{"compound": "Ga3 Pd2", "space_group": "P-3m1, no. 164", "system": "on the lattice of Pd2Al3", "method": "r2SCAN-L", "density of states within about 0.2 eV of the Fermi level [states/eV per atom]": 0.290}
{"compound": "D019 WCo3", "space_group": "P63/mmc, no. 194", "system": "-3% biaxial strain in the (10-10) plane", "method": "r2SCAN+rVV10", "density of states within about 0.2 eV of the Fermi level [states/eV per atom]": 0.520, "spin polarisation near the Fermi level [%]": 8.45, "largest spin moment on one atom [μB]": 0.752}
{"compound": "WZrS2Se2", "space_group": "P3m1", "method": "r2SCAN+D3(BJ)", "density of states within about 0.2 eV of the Fermi level [states/eV per atom]": 0.279}
{"compound": "C1 Mo2 N2 Ti1", "space_group": "Cm, no. 8", "method": "HSEsol", "density of states within about 0.2 eV of the Fermi level [states/eV per atom]": 0.092}
{"compound": "Ge2 Si4 Ti3", "space_group": "C222, no. 21", "method": "DFT-HSE06", "density of states within about 0.2 eV of the Fermi level [states/eV per atom]": 0.329}
{"compound": "In1 Pd7", "space_group": "Fm-3m, no. 225", "method": "DFT-HSE06", "remark": "doubtful", "density of states within about 0.2 eV of the Fermi level [states/eV per atom]": 0.941}
{"compound": "Ga1 V1", "space_group": "Cmcm, no. 63", "method": "GAM", "density of states within about 0.2 eV of the Fermi level [states/eV per atom]": 0.637, "mean Fermi velocity [10⁵ m/s]": 2.604}
{"compound": "TaNbSiGe", "space_group": "Pmm2", "method": "DFT-PBEsol", "density of states within about 0.2 eV of the Fermi level [states/eV per atom]": 0.400, "mean Fermi velocity [10⁵ m/s]": 6.429, "shear modulus (Hill average) [GPa]": 55.04, "Young's modulus (Hill average) [GPa]": 149.8, "Drude plasma energy (mean over directions) [eV]": 5.709, "resistivity times mean free path, ρλ (mean over directions) [10⁻¹⁶ Ω m²]": 11.46}